{"formula": "(001)-oriented SrIrO₃/P4mm-BaTiO₃/SrIrO₃ heterostructure with SrO-terminated electrodes under short-circuit boundary conditions", "case": "17 cation planes thick, ending in TiO2, cubic perovskite SrIrO3 strained to fit the film, abrupt single-domain model", "xc": "TASK on r²SCAN+rVV10 geometries", "remark": "the same calculation in r2SCAN+rVV10 missed its lab check; includes any change in the interface's bonding", "switching-induced shift of the electron injection barrier (P away from minus toward the electrode) [eV]": 0.70}
{"formula": "a shorted capacitor of polar (Pca21) Hf0.5Zr0.5O2 (001) between W(110) electrodes", "case": "8 cation planes thick, ordered alloy, bcc W strained to fit the film, abrupt single-domain model, polarization counted from cubic fluorite, with 1/6 O added for each outermost cation at its top interface, at the top electrode", "xc": "LDA on r²SCAN+rVV10 geometries", "remark": "the same calculation in r2SCAN+rVV10 missed its lab check; includes any change in the interface's bonding", "switching-induced shift of the electron injection barrier (P away from minus toward the electrode) [eV]": -0.24}
{"formula": "a shorted capacitor of polar (Pca21) Hf0.5Zr0.5O2 (001) between Mo(111) electrodes", "case": "8 cation planes thick, ordered alloy, bcc Mo strained to fit the film, abrupt single-domain model, polarization counted from cubic fluorite", "xc": "RPBE on r²SCAN+rVV10 geometries", "remark": "the same calculation in r2SCAN+rVV10 missed its lab check; the electrode is strained by up to 6.3%; an electrode reconstructed; includes any change in the interface's bonding", "switching-induced shift of the electron injection barrier (P away from minus toward the electrode) [eV]": -0.73}
{"formula": "(001)-oriented polar orthorhombic HfO₂ (space group Pca2_1) between short-circuited (0001)-oriented titanium electrodes", "case": "8 cation planes thick, hcp Ti strained to fit the film, abrupt single-domain model, polarization counted from cubic fluorite", "xc": "RPBE on r²SCAN+rVV10 geometries", "remark": "the same calculation in r2SCAN+rVV10 missed its lab check; includes any change in the interface's bonding", "switching-induced shift of the electron injection barrier (P away from minus toward the electrode) [eV]": 0.28}
{"formula": "short-circuited Mo(110)/wurtzite Al₀.₆₇Sc₀.₃₃N(0001)/Mo(110) capacitor", "case": "8 cation planes thick, ordered alloy with zigzag chains of the rarer cation, bcc Mo strained to fit the film, abrupt single-domain model, with 2/3 N added for each outermost cation at its top interface, at the top electrode", "xc": "PBEsol with a finer k-mesh on r²SCAN+rVV10 geometries", "remark": "the same calculation in r2SCAN+rVV10 missed its lab check; an electrode reconstructed; includes any change in the interface's bonding", "switching-induced shift of the electron injection barrier (P away from minus toward the electrode) [eV]": 0.12}
{"formula": "(001)-oriented SrRuO₃/P4mm-BaTiO₃/SrRuO₃ heterostructure with SrO-terminated electrodes under short-circuit boundary conditions", "case": "17 cation planes thick, ending in TiO2, at -2% biaxial strain, cubic perovskite SrRuO3 strained to fit the film, abrupt single-domain model", "xc": "RPBE on r²SCAN+rVV10 geometries", "remark": "the same calculation in r2SCAN+rVV10 missed its lab check; sensitive to spin; a band edge is near the Fermi level in r2SCAN+rVV10, so carriers may spill into the film; includes any change in the interface's bonding", "switching-induced shift of the electron injection barrier (P away from minus toward the electrode) [eV]": 1.13}
{"formula": "tetragonal KNbO₃(001) thin film (space group P4mm) with rhodium (001) top and bottom electrodes shorted together", "case": "17 cation planes thick, ending in NbO2, fcc Rh strained to fit the film, abrupt single-domain model", "xc": "TASK on r²SCAN+rVV10 geometries", "remark": "the same calculation in r2SCAN+rVV10 missed its lab check; sensitive to the k-mesh; carriers spilled into the film in r2SCAN+rVV10, so barriers and fields reflect a pinned band edge, not the interface; includes any change in the interface's bonding", "switching-induced shift of the electron injection barrier (P away from minus toward the electrode) [eV]": 0.79}
{"formula": "a shorted capacitor of wurtzite Al0.75Sc0.25N (0001) between Ti-ended TiB2(0001) electrodes", "case": "8 cation planes thick, ordered alloy with zigzag chains of the rarer cation, AlB2-type TiB2 strained to fit the film, abrupt single-domain model", "xc": "TASK on r²SCAN+rVV10 geometries", "remark": "the same calculation in r2SCAN+rVV10 missed its lab check; the electrode is strained by up to 6.8%; includes any change in the interface's bonding", "switching-induced shift of the electron injection barrier (P away from minus toward the electrode) [eV]": -0.55}
{"formula": "a shorted capacitor of polar (Pca21) Hf0.5Zr0.5O2 (001) between Ti-ended TiN(111) electrodes", "case": "8 cation planes thick, ordered alloy, rock-salt TiN strained to fit the film, abrupt single-domain model, polarization counted from cubic fluorite, with 1 O added for each outermost cation at its top interface, at the bottom electrode", "xc": "spin-polarized r²SCAN+rVV10 on geometries relaxed without spin", "remark": "the same calculation in r2SCAN+rVV10 missed its lab check; a band edge is near the Fermi level in r2SCAN+rVV10, so carriers may spill into the film; includes any change in the interface's bonding", "switching-induced shift of the electron injection barrier (P away from minus toward the electrode) [eV]": 0.36}
{"formula": "(001)-oriented SrRuO₃/P4mm-PbTiO₃/SrRuO₃ heterostructure with SrO-terminated electrodes under short-circuit boundary conditions", "case": "17 cation planes thick, ending in TiO2, at -3% biaxial strain, cubic perovskite SrRuO3 strained to fit the film, abrupt single-domain model", "xc": "r²SCAN+rVV10", "remark": "this method missed its lab check; sensitive to spin; carriers spilled into the film in r2SCAN+rVV10, so barriers and fields reflect a pinned band edge, not the interface; includes any change in the interface's bonding", "switching-induced shift of the electron injection barrier (P away from minus toward the electrode) [eV]": 2.83, "change in electron Schottky barrier height on polarization reversal, scaled to a thick film (P away from minus toward the electrode) [eV]": 3.76, "screening length λ_eff [Å]": 0.141}
{"formula": "a shorted capacitor of wurtzite ZnO (0001) between Pt(111) electrodes", "case": "8 cation planes thick, fcc Pt strained to fit the film, abrupt single-domain model", "xc": "PBEsol with a finer k-mesh on r²SCAN+rVV10 geometries", "remark": "the same calculation in r2SCAN+rVV10 missed its lab check; carriers spilled into the film in r2SCAN+rVV10, so barriers and fields reflect a pinned band edge, not the interface; includes any change in the interface's bonding", "switching-induced shift of the electron injection barrier (P away from minus toward the electrode) [eV]": -0.58}
{"formula": "shorted TiC/KNbO₃/TiC ferroelectric capacitor (tetragonal P4mm film, all layers (001)-oriented)", "case": "16 cation planes thick, ending in NbO2 below and KO above, rock-salt TiC strained to fit the film, abrupt single-domain model, at the bottom electrode", "xc": "RPBE on r²SCAN+rVV10 geometries", "remark": "the same calculation in r2SCAN+rVV10 missed its lab check; the electrode is strained by up to 8.1%; sensitive to the k-mesh; carriers spilled into the film in r2SCAN+rVV10, so barriers and fields reflect a pinned band edge, not the interface; includes any change in the interface's bonding", "switching-induced shift of the electron injection barrier (P away from minus toward the electrode) [eV]": 0.52}
{"formula": "tetragonal KNbO₃(001) thin film (space group P4mm) with platinum (001) top and bottom electrodes shorted together", "case": "17 cation planes thick, ending in NbO2, fcc Pt strained to fit the film, abrupt single-domain model", "xc": "TASK on r²SCAN+rVV10 geometries", "remark": "the same calculation in r2SCAN+rVV10 missed its lab check; sensitive to the k-mesh; carriers spilled into the film in r2SCAN+rVV10, so barriers and fields reflect a pinned band edge, not the interface; includes any change in the interface's bonding", "switching-induced shift of the electron injection barrier (P away from minus toward the electrode) [eV]": 0.61}
{"formula": "a shorted capacitor of polar (Pca21) Hf0.5Zr0.5O2 (111) between Ru(0001) electrodes", "case": "6 cation planes thick, ordered alloy, hcp Ru strained to fit the film, abrupt single-domain model, polarization counted from cubic fluorite, with 1/2 O removed and 1/2 F added for each outermost cation at its top interface, at the top electrode", "xc": "PBEsol on r²SCAN+rVV10 geometries", "remark": "the same calculation in r2SCAN+rVV10 missed its lab check; includes any change in the interface's bonding", "switching-induced shift of the electron injection barrier (P away from minus toward the electrode) [eV]": -0.26}
{"formula": "short-circuited VN(111)/HfO₂(001)/VN(111) capacitor with a polar Pca2_1 film and V-terminated electrodes", "case": "8 cation planes thick, rock-salt VN strained to fit the film, abrupt single-domain model, polarization counted from cubic fluorite", "xc": "spin-polarized r²SCAN+rVV10 on geometries relaxed without spin", "remark": "the same calculation in r2SCAN+rVV10 missed its lab check; includes any change in the interface's bonding", "switching-induced shift of the electron injection barrier (P away from minus toward the electrode) [eV]": -0.34}
{"formula": "slab of hexagonal wurtzite AlN(0001) in contact on both sides with the Mo-terminated surface of short-circuited MoN(0001) electrodes", "case": "8 cation planes thick, NiAs-type MoN strained to fit the film, abrupt single-domain model", "xc": "TASK on r²SCAN+rVV10 geometries", "remark": "the same calculation in r2SCAN+rVV10 missed its lab check; includes any change in the interface's bonding", "switching-induced shift of the electron injection barrier (P away from minus toward the electrode) [eV]": -0.67}
{"formula": "tetragonal PbTiO₃(001) thin film (space group P4mm) with vanadium (001) top and bottom electrodes shorted together", "case": "17 cation planes thick, ending in PbO, bcc V strained to fit the film, abrupt single-domain model", "xc": "PBEsol on r²SCAN+rVV10 geometries", "remark": "the same calculation in r2SCAN+rVV10 missed its lab check; the electrode is strained by up to 7.9%; carriers spilled into the film in r2SCAN+rVV10, so barriers and fields reflect a pinned band edge, not the interface; includes any change in the interface's bonding", "switching-induced shift of the electron injection barrier (P away from minus toward the electrode) [eV]": -0.03}
{"formula": "shorted ferroelectric capacitor with P4mm KNbO₃(001) meeting the terminal Ni plane of NiAl(001) at both interfaces", "case": "17 cation planes thick, ending in KO, CsCl-type NiAl strained to fit the film, abrupt single-domain model", "xc": "PBEsol with a finer k-mesh on r²SCAN+rVV10 geometries", "remark": "the same calculation in r2SCAN+rVV10 missed its lab check; a band edge is near the Fermi level in r2SCAN+rVV10, so carriers may spill into the film; includes any change in the interface's bonding", "switching-induced shift of the electron injection barrier (P away from minus toward the electrode) [eV]": 0.67}
{"formula": "hexagonal wurtzite AlN(0001) slab between the N-terminated (111) surfaces of two VN electrodes shorted together", "case": "8 cation planes thick, rock-salt VN strained to fit the film, abrupt single-domain model", "xc": "PBEsol with a finer k-mesh on r²SCAN+rVV10 geometries", "remark": "the same calculation in r2SCAN+rVV10 missed its lab check; the electrode is strained by up to 5.6%; an electrode reconstructed; includes any change in the interface's bonding", "switching-induced shift of the electron injection barrier (P away from minus toward the electrode) [eV]": -0.47}
{"formula": "ferroelectric orthorhombic (Pca2_1) Hf₀.₅Zr₀.₅O₂(001) sandwiched between short-circuited Ni(001) electrodes", "case": "8 cation planes thick, ordered alloy, fcc Ni strained to fit the film, abrupt single-domain model, polarization counted from cubic fluorite", "xc": "r²SCAN+rVV10", "remark": "this method missed its lab check; includes any change in the interface's bonding", "switching-induced shift of the electron injection barrier (P away from minus toward the electrode) [eV]": -0.17, "change in electron Schottky barrier height on polarization reversal, scaled to a thick film (P away from minus toward the electrode) [eV]": -0.15, "screening length λ_eff [Å]": -0.012}
{"formula": "(001)-oriented polar orthorhombic HfO₂ (space group Pca2_1) between short-circuited (110)-oriented molybdenum electrodes", "case": "6 cation planes thick, bcc Mo strained to fit the film, abrupt single-domain model, polarization counted from cubic fluorite", "xc": "PBEsol with a finer k-mesh on r²SCAN+rVV10 geometries", "remark": "the same calculation in r2SCAN+rVV10 missed its lab check; the film is so thin that its interfaces distort its middle; includes any change in the interface's bonding", "switching-induced shift of the electron injection barrier (P away from minus toward the electrode) [eV]": -0.20}
{"formula": "a shorted capacitor of wurtzite Al0.67Sc0.33N (0001) between Pt(111) electrodes", "case": "16 cation planes thick, ordered alloy with zigzag chains of the rarer cation, fcc Pt strained to fit the film, abrupt single-domain model", "xc": "TASK on r²SCAN+rVV10 geometries", "remark": "the same calculation in r2SCAN+rVV10 missed its lab check; includes any change in the interface's bonding", "switching-induced shift of the electron injection barrier (P away from minus toward the electrode) [eV]": -0.34}
{"formula": "short-circuited NbN(110)/Hf₀.₅Zr₀.₅O₂(001)/NbN(110) capacitor with a ferroelectric Pca2_1 film", "case": "8 cation planes thick, ordered alloy, rock-salt NbN strained to fit the film, abrupt single-domain model, polarization counted from cubic fluorite", "xc": "r²SCAN+rVV10", "remark": "this method missed its lab check; includes any change in the interface's bonding", "switching-induced shift of the electron injection barrier (P away from minus toward the electrode) [eV]": 1.35, "change in electron Schottky barrier height on polarization reversal, scaled to a thick film (P away from minus toward the electrode) [eV]": 2.22, "screening length λ_eff [Å]": 0.180}
{"formula": "short-circuited Pd(111)/wurtzite Al₀.₆₇Sc₀.₃₃N(0001)/Pd(111) capacitor", "case": "8 cation planes thick, ordered alloy with zigzag chains of the rarer cation, fcc Pd strained to fit the film, abrupt single-domain model", "xc": "spin-polarized r²SCAN+rVV10 on geometries relaxed without spin", "remark": "the same calculation in r2SCAN+rVV10 missed its lab check; includes any change in the interface's bonding", "switching-induced shift of the electron injection barrier (P away from minus toward the electrode) [eV]": 0.27}